Within r2SCANh, Cr<sub>5</sub>CoO<sub>9</sub> (P-1) is found to have a magnetic moment per atom of 0.00 μB per atom.

AuCuLa<sub>2</sub>Se<sub>4</sub> (P2/c) was studied in HSE06, where its computed minimum direct band gap equals 1.79 eV.